Simulation summary

TiO2 (Pnma), (010) surface, 7.5 Å film by LDA → electron affinity 4.92 eV; vs observed: TiO2 (phase not stated): electron affinity = 4.1 eV
GeBi2Te4 (R-3m, rhombohedral), sheet, 2 monolayers by HSE06 → electron affinity 4.13 eV